Task: estimate the PBEsol result for InGaPSb (P222$_{1}$) (+1% biaxial strain in the (001) plane).
Answer: strain energy E$_{s}$ 1.347 meV atom⁻¹ and average in-plane normal stress (+ tensile, − compressive) 0.833 GPa

Q: What does optPBE-vdW give for HfSn2TiS8 (C2/m) (+3.6% biaxial strain in the (001) plane, other dimensions held)?
A: The strain energy E$_{s}$ is 16.70 meV atom⁻¹ and the average in-plane normal stress (+ tensile, − compressive) is 3.082 GPa.

Task: estimate the PET-MAD-S 1.6 (machine-learned potential) result for Ba$_{2}$Bi$_{2}$O$_{7}$ (C2/m) (-1.2% biaxial strain in the (010) plane).
Answer: strain energy E$_{s}$ 0.882 meV atom⁻¹ and average in-plane normal stress (+ tensile, − compressive) -0.547 GPa

Task: estimate the MACE-MPA-0 (machine-learned potential) result for ordered Ta$_{1.5}$Nb$_{0.5}$Mo (I4/mmm) (+1% biaxial strain in the (001) plane).
Answer: strain energy E$_{s}$ 4.342 meV atom⁻¹ and average in-plane normal stress (+ tensile, − compressive) 3.950 GPa